Simulation summary

S on O's site next to Si on Hf's site in monoclinic HfO2 in P21/c (charge 0, on the O site with 4 Hf at 2.14 to 2.25 Å, atom: Si with 4 O at 1.67 to 1.84 Å and 1 S at 2.20 Å, part of the defect) was studied in r²SCAN, where its ground-state q_Bader(Si) equals 3.11 e.
Within PBEsol ΔSCF on r²SCAN+rVV10 geometries, an O atom (in C7H9O3Ru; bonded to O and C; one of 2 alike) of the adsorbed product of the step O-Ru(EtCp)* + O3 → O-Ru(EtCpO3)* (earlier: Ru(EtCp)(dmpd) binds at O-H and loses dmpd as Hdmpd; dmpd = 2,4-dimethylpentadienyl) on α-cristobalite SiO2(101) surface with 4.9 single silanol groups per nm² (surface coverage 0.61 nm⁻²) (remark: not checked against measurements; the product may have lower forms; less sure, as electrons probably drifted into a level that the hole pulls down) is found to have an O 1s core-level shift (CLS) from O bonded to O in the free O3 molecule of -2.71 eV.